{"compound": "Si2GeN4", "space_group": "P21/m", "system": "(010)-oriented surface, t_film = 4.4 Å", "method": "DFT (PBEsol)", "E_surf [J/m2]": 2.75}
{"compound": "CoPtGeSi", "space_group": "P21", "method": "PET-OMat-S (machine-learned potential)", "bulk modulus B0 [GPa]": 156}
{"compound": "Al", "system": "Si_{Al}, sublattice concentration 1/27", "method": "DFT (PBE)", "lattice constant a [Å]": 4.035, "average distance from the dopant site to its 12 nearest neighbors [Å]": 2.845, "ΔV/V (per-atom volumes) [%]": -0.471}
{"compound": "ZnSiN2", "space_group": "P21/c", "method": "HSE06@PBE", "computed energy band gap [eV]": 4.43}
{"compound": "L12 Fe3Pt", "space_group": "Pm-3m", "expt.": "a = 3.727 Å (Cu3Au type (L1_2))", "method": "DFT (PBEsol)", "lattice constant a [Å]": 3.667, "crystal density [g/cm³]": 12.22, "nearest-neighbor distance averaged over all atoms [Å]": 2.593, "minimum nearest-neighbour distance [Å]": 2.593}
{"compound": "ordered PtGe0.5Si0.5", "space_group": "Pmn21", "system": "(010)-oriented surface, t_film = 11.6 Å", "method": "rSCAN", "computed energy band gap [eV]": 0.00}
{"compound": "ordered GaAs0.8Sb0.2", "space_group": "Imm2", "system": "(100)-oriented surface, t_film = 6.1 Å", "method": "PBE0@PBE", "computed lowest direct bandgap [eV]": 1.544}
{"compound": "ordered LiI0.75Cl0.25", "space_group": "Pm-3m", "method": "DFT (PBE)", "volume [Å³/atom]": 25.1}
{"compound": "Y3NiPd2Al3 intermetallic", "space_group": "P-6", "method": "MACE-MPA-0 (machine-learned potential)", "volume [Å³/atom]": 19.8}
{"compound": "HgSn3 intermetallic", "space_group": "P63/mmc", "system": "(0001)-oriented surface, t_film = 11.0 Å", "method": "r2SCAN meta-GGA", "vacuum work function [eV]": 4.27}
{"compound": "W2MoCrN4 (tungsten molybdenum chromium nitride)", "space_group": "Cm", "system": "(010)-oriented surface, t_film = 7.1 Å", "method": "DFT (PBE)", "remark": "doubtful: it includes the strain energy of another functional's geometry", "E_surf [J/m2]": 2.17}
{"compound": "Sn2GeSi5", "space_group": "R3m", "system": "neutral Sn vacancy (site 1 of 2), 32-atom cell", "method": "WC", "DOS within ~0.4 eV of EF [states/eV per atom]": 0.131}